DFT results

formula  system  theory  zero-point energy [eV]  min. harmonic vib. freq. [cm⁻¹]  largest harmonic wavenumber [cm⁻¹]
gaseous PH2(OMe)⁺  doublet, cation of: methoxyphosphine  ωB97X-D3(BJ)  1.645  87  3226
gaseous SiMe(SH)  name: methyl(sulfanyl)silicon  ωB97X-D3(BJ)  1.264  71  3150